Simulation summary

Formula	Space group	Case	Method	Bulk modulus [GPa]
SrBi$_{2}$S$_{4}$	R$\bar{3}$m	lattice parameters set to CaBi$_{2}$S$_{4}$ values	r2SCAN+D3(BJ)	53
Zr$_{2}$FeCoNi$_{2}$GaAl	Pmm2	-	SevenNet-0 (machine-learned potential)	153
Ba$_{2}$CoAl	R3m	-	DFT-r2SCAN	16
Ti6RuCu	I4/mmm	-	PET-MAD-S 1.6 (machine-learned potential)	114